Simulation summary

Calculations on a W atom (bonded to 6 Cl, and to Ir of the surface) of intact adsorbed WCl6 on adsorbate-free Ir (111) facet (coverage 0.98 × 10¹⁴ cm⁻²) with r2SCAN on r2SCAN+rVV10 geometries (remark: at best metastable, as a reacted form is lower) yield a ground-state q_Bader(W) of 2.03 e, a W Bader charge (core-hole state, incl. hole charge) of 1.56 e and a change in adsorbate Bader electron population from the ground state to the core-hole state (overestimates electron transfer) of 1.16.
With DFT-HSE06, we obtain for Zn_Ge in argutite (germania) (charge -1, spin 1/2, about D2h symmetry, nucleus: O with 3 Ge at 1.87 to 1.91 Å, 4.43 Å from the atom with the most spin, mean of 8 alike) a ¹⁷O hyperfine coupling (A_xx + A_yy + A_zz)/3 of -1.44 MHz, an anisotropic ¹⁷O hyperfine coupling constant b (A∥ = a + 2b) of -2.41 MHz, a ¹⁷O quadrupole coupling constant of 7.90 MHz, an EFG asymmetry (V_xx − V_yy)/V_zz of 0.11, an atomic spin population (Voronoi partitioning) of 0.012 electrons and a local p-channel spin population (PAW-sphere projection) of 0.011 electrons.
Calculations on a nearest-neighbor Fe_Ga–Mg_Ga pair in gallium(III) nitride (GaN) (charge -1, spin 5/2, about Cs symmetry, nucleus: Ga with 4 N at 1.94 to 1.95 Å, 3.19 Å from the atom with the most spin, mean of 2 alike) with PBEsol on HSE06 geometries (remark: the isotropic part lacks core polarization) yield a Fermi contact term for ⁶⁹Ga of 10.4 MHz and a dipolar hyperfine coupling T(⁶⁹Ga) (A∥ = A_iso + 2T) of 1.11 MHz.
Calculations on zirconium mononitride (ZrN) (Fm3̄m) (compressed along the [111] axis, cell otherwise free to relax) with DFT-r2SCAN yield a length of the most stretched Zr–N bond at 0% compressive strain of 2.293 Å, a length of the most stretched Zr–N bond at 0.8% compressive strain of 2.291 Å, a length of the most stretched Zr–N bond at 2% compressive strain of 2.287 Å, a length of the most stretched Zr–N bond at 4% compressive strain of 2.282 Å, a length of the most stretched Zr–N bond at 6% compressive strain of 2.277 Å and a length of the most stretched Zr–N bond at 8% compressive strain of 2.272 Å.
Calculations on a Zn atom (bonded to 4 O at 1.95 to 2.03 Å) (the lower in coupling of 2 such) in amorphous indium zinc oxide with an atomic In:Zn ratio of 1:5 (defect-free, melt-quenched sample 4) with LAK on r2SCAN geometries (remark: such values missed their lab check; a learned potential made the glass) yield a C_Q (e²qQ/h) of ⁶⁷Zn of -10.3 MHz.
With LC-ωPBE-D3(BJ)/SMD//B3LYP-D4, we obtain for the aqueous cleavage of the Sn-O bond of SnF3-OSn(OH)3 (a cluster model of SnO2) by OH⁻ (3 further explicit waters, etchant at 1 mol/L, hydrolysis) (remark: this method missed its lab check; the change with temperature is unreliable; the metal has fewer neighbors than in many solids, so may react far more easily than its film; the metal may hold too few waters; ωB97M-V's barriers on metals are below measured ones; forms with a further bridge, which can be much lower, were left out) a common logarithm of the transition-state theory (TST) rate per bond per second in 1 molar etchant at 80 °C of 2.0.
With rev-vdW-DF2, we obtain for the reaction Ni(CH2CHCH2)(Cp)* → Ni(CH2CHCH2)* + (Cp)* on Si-terminated NiSi2(111) precovered with 2.6 N(CH3)2 per nm² (in-plane cell area 1.15 nm²) a d_TS(Ni-C), breaking bond of 2.76 Å, a ν‡ (magnitude of the imaginary frequency, fixed slab) of 71 cm⁻¹, a net adsorbate charge at the transition state from Bader analysis of -0.93 e and a zero-point energy contribution to the forward activation barrier of -0.04 eV.
Calculations on the decomposition of surface-bound MoF₅ to surface-bound MoF₄ and F on Mo(110) with 3.6 coadsorbed C₂H₅ per nm² (in-plane cell area 1.12 nm²) with harmonic transition-state theory on rev-vdW-DF2 (remark: this method missed its lab check on clean surfaces' barriers; it may split as it lands; may be too fast, as any rise to the separated fragments isn't counted) yield a log10 of the rate constant of the forward reaction in s⁻¹ at 200 °C of 9.0, a log10 of the rate constant of the forward reaction in s⁻¹ at 300 °C of 9.7 and a log10 of the rate constant of the forward reaction in s⁻¹ at 400 °C of 10.1.
Calculations on dissolved Pd in TaC (Fm-3m) (rich limits set by the pure elements or spontaneous vacancies, ignoring other compounds) with DFT-r2SCAN (remark: this method missed its lab check) yield a Ta-rich equilibrium activation enthalpy of diffusion via V_C, with its most stable site as the zero of energy of 3.21 eV and an equilibrium activation energy for diffusion by the C vacancy mechanism, relative to its most stable site (C-rich limit) of 4.68 eV.
Calculations on a nearest-neighbor W_Hf–Hᵢ pair in HZO (HfZrO₄) (Pc) (polar orthorhombic phase, Hf and Zr in alternate (001) planes, charge +1, spin 1, about C1 symmetry, nucleus: Hf with 7 O at 2.04 to 2.26 Å, 3.48 Å from the atom with the most spin) with DFT-HSE06 (remark: hardly checked against measurements for such a metal; the isotropic part lacks core polarization) yield an isotropic hyperfine coupling constant of ¹⁷⁷Hf of 6.60 MHz and a dipolar ¹⁷⁷Hf hyperfine coupling constant T (A∥ = a_iso + 2T) of 0.35 MHz.
With r2SCAN ΔSCF on r2SCAN+rVV10 geometries, we obtain for an O atom (in HO4Ru; bonded to Ru, and to Ge of the surface) of reacted RuO4 (turned into HO4Ru (with H from the slab, on Ge)) on Ge(100)-(2×1):H,OH with one of each on every dimer and all OH along the same edge of the row (coverage 0.78 × 10¹⁴ cm⁻²) (remark: its lab check passed, but had no case like this; other products may be lower) an O 1s binding energy (referenced to the vacuum level of the adsorbate-free surface, calibrated to one measured line) of 534.58 eV.
With r2SCAN-D4//ωB97X-D3(BJ), we obtain for the oxidative addition reaction RhCl₃ + HBr → RhHBrCl₃ in the gas phase (remark: the same calculation in ωB97M-V missed its lab check on transition metals' reaction enthalpies; a ground state's spin is unsure; a species has a lower, rearranged form) a heat of reaction ΔH at 298 K of -18.8 kJ/mol.
Calculations on Ti_2 cluster on 1L-MoS₂ (lowest-energy structure found, unreacted with the surface) with DFT-PBEsol (remark: the same calculation in r2SCAN+rVV10 missed its lab check; the intact adatom is only metastable; rests on an intact structure that is metastable against reacting with the surface) yield a binding energy per atom relative to isolated adatoms (positive = bound) of 0.59 eV and an E_(N−1) + E_1 − E_N (adsorbed clusters and isolated adatom) of 1.19 eV.
With DFT-r2SCAN, we obtain for the recoil ejection of H from the surface of GaAs(110), with one OH on each top Ga and one H on each top As (kick along the outward normal to the H atom, which has 1 H-O bond to the surface and is outermost, 1.35 nm² cell at 0 K) a bond length d_H–O to the substrate before the impulse of 0.97 Å, a q_Bader of the kicked H (before the kick) of 0.64 e and a mean partial charge from Bader analysis on the oxygen attached to it before momentum transfer of -1.27 e.
With r2SCAN+rVV10 with HSE06 band edges, we obtain for Y_Mg in MgZnSe₂ (P4̄m2) (chemically ordered alloy, elemental reservoirs (Δμ_i = 0 for all species)) (remark: not checked against measurements) a ΔH_f (E_F = E_VBM + E_g/2) of -0.92 eV and a favoured charge state with the Fermi energy at the middle of the band gap of 1 e.
With r2SCAN+rVV10, we obtain for the band of the antisymmetric Si-H stretch of SiH3 bonded to Si (one mode per cell) at the reacting site after the step Si2H6(g) → Si2H5* + H* (at two bonded surface atoms (bare Si and bare Ge)) on otherwise H-terminated Si(110) (in-plane cell area of 1.3 nm²) (remark: not checked against measurements; the product may have lower forms) an IR intensity per cell from the dynamic dipole normal to the surface of 2.2 km/mol.